monoclinic Co₆NiAgCu₄ intermetallic (Cm) was studied in r2SCAN+rVV10 (remark: doubtful: it includes the strain energy of another functional's geometry), where its formation energy referenced to the Amm2 phases of Co₃AgCu₂ and Co₃NiCu₂ equals 15.84 meV per atom.